We ran PBE+D3(BJ) on ordered In0.5Ga0.5Al2BP4 (#6) (remark: doubtful: it includes the strain energy of another functional's geometry) and found that its alloy formation enthalpy from the Pm parent compounds GaAl2BP4 and InAl2BP4 is -10.55 meV atom⁻¹.